According to r²SCAN+rVV10, a neutral Se atom on As's site in clean GaAs(001)-(2×4)β2 (2.55 nm² surface cell) (remark: this method missed its lab check; includes a rearrangement of the surface; the reference has a trapped carrier, so it depends on that one's depth) has a segregation energy from the seventh atomic layer to the third atomic layer (a fourfold site) (negative if favourable) of -0.37 eV and a segregation energy from the seventh atomic layer to the third atomic layer (a threefold site next to one anion) (negative if favourable) of -0.98 eV.